NbW2 (I4/mmm) by GGA-PBEsol => density of electronic states g(E) within roughly 0.2 eV on either side of the Fermi level 0.407 states/eV per atom, Fermi-surface average of vF 7.873 10⁵ m/s
SnSi (P63mc) by GGA-PBE (remark: doubtful: the gap is so narrow that the bands may be crossed or inverted) => calculated energy gap 0.12 eV
HfSiC2 (P3m1) by PET-OMAD-S (machine-learned potential) => modulus of rigidity (Hill average) 53.88 GPa, Young's modulus (Voigt–Reuss–Hill average) 145.9 GPa, elastic constant C11 272.5 GPa, elastic constant C12 107.0 GPa, elastic constant C13 123.0 GPa, elastic constant C33 245.4 GPa
CoSi2, (111)-oriented slab, ca. 12 Å thick by PW91 => density of electronic states g(E) within roughly 0.2 eV on either side of the Fermi level 0.529 states/eV per atom